ordered Al0.5Ga0.5N (P3m1) was studied in DFT-PBEsol, where its hole effective mass (harmonic mean over directions) equals 0.686 m_0, its modulus of rigidity (Hill average) equals 112.9 GPa, its isotropic Young's modulus in the Voigt–Reuss–Hill (VRH) scheme equals 284.2 GPa, its C11 equals 363.2 GPa and its C12 equals 132.6 GPa.
WCr2PtC (P4/mmm) (on the lattice of WCr2PtN) was studied in DFT-HSE06, where its computed E_gap equals 0.0 eV.
Hf3TaAl2C2 (P-6m2) was studied in DFT-r2SCAN, where its D_calc equals 10.41 g/cc, its average nearest-neighbor distance ⟨d_NN⟩ equals 2.406 Å, its length of lattice vector a equals 3.206 Å and its cell parameter along the c axis equals 28.47 Å.
Within PET-OMat-S (machine-learned potential), PdGe4 (P3121) is found to have a K_0 of 77 GPa.
Within RPA@r²SCAN, NaAlSiS4 (I-4) is found to have an E_form of -1.3 eV per atom.
Within DFT-HSE06, ordered Cd0.75Hg0.25Te (Amm2) is found to have a computed E_gap of 1.0 eV. In experiments on Cd0.75Hg0.25Te (alloy, F-43m), the optical gap is 1.15 eV (film, electrodeposited as x = 0.72, annealed at 300 C with Hg loss, optical absorption).
Within MACE-MPA-0 (machine-learned potential), Mn4Rh4Ir3PtSi4 (P-43m) (remark: without LO-TO splitting) is found to have a highest-frequency Γ mode without LO–TO splitting of 329 cm-1.
SiTe2 (silicon ditelluride) (I4/mcm) (at a pressure of 3 GPa) was studied in SCAN, where its average DOS within approximately ±0.2 eV of the Fermi level equals 0.378 states/eV per atom.
La3CoInS7 (P63) (FM spin arrangement) was studied in DFT-r2SCAN, where its largest local magnetic moment (spin contribution) equals 1.962 Bohr magnetons.
Within DFT-PBEsol, Hf4Pd2AgAu5 (I4mm) (ordering with I4mm symmetry, 50% of pairs unlike) is found to have an E_form of -0.7 eV per atom.
Within MACE-MPA-0 (machine-learned potential), Co3BSn (Pm-3m) is found to have a lowest optical phonon frequency at Γ (imaginary shown as negative) of 130.4 cm-1.
Within DFT-PBEsol, CoCu3Al (I4mm) is found to have an E_form of 0.0 eV per atom.
Ba2CaRuSe6 (I4/m) ((001)-plane biaxial strain: -2.4%) was studied in DFT-r2SCAN, where its magnetic moment equals 0.0 μ_B/atom.
GaAl3SbAs3 (P3m1) was studied in DFT-HSE06, where its computed E_gap equals 0.7 eV.
Within N12, Ag2HgSnSe3Te (Cm) is found to have a K_0 of 44 GPa.
Within r²SCAN+rVV10, Cl (elemental chlorine) (Pbca) (at a pressure of 2 GPa) is found to have a hole effective mass (harmonic mean over directions) of 1.969 m_0.